rev-vdW-DF2 gives the dissociation of adsorbed RhCl(CO)₂ into adsorbed Rh(CO)₂ and Cl on H-precovered Rh(211) (11.2 H atoms per nm²) (surface cell area 1.07 nm²) (remark: this method missed its lab check on clean surfaces' barriers; the barrier may be too high, as the path starts above the reactants' lowest state; any barrier to entering the layer is left out) a transition-state energy relative to the gas-phase reactant of -3.33 eV.
RPBE//rev-vdW-DF2 predicts that the step Mo((CH₃)₃CN)2(N(CH₃)₂)2* ⟶ Mo((CH₃)₃CN)(N(CH₃)₂)2* + (CH₃)₃CN* over Mo(110) bearing 4.6 × 10¹⁴ CO cm⁻² (surface cell area 1.75 nm²) (remark: any barrier to entering the layer is left out) has a transition-state energy relative to the gas-phase reactant of 0.54 eV.
rev-vdW-DF2 predicts that N₂H₄* → 2 NH₂* on CH₂CHCH₂-precovered Ru(0001) (2.9 CH₂CHCH₂/nm²) (surface cell area 1.02 nm²) (remark: this method missed its lab check on clean surfaces' barriers; any barrier to entering the layer is left out) has a transition-state energy relative to the gas-phase reactant of -0.82 eV.
rev-vdW-DF2 predicts that *(CH₃)₃CNH₂ → *CH₃C(CH₂)(CH₃)NH₂ + *H on PF₃*-precovered Ir(111), 2.9 PF₃* nm⁻² (surface cell area 1.03 nm²) (remark: this method missed its lab check on clean surfaces' barriers; any barrier to entering the layer is left out) has a transition-state energy relative to the gas-phase reactant of -0.85 eV.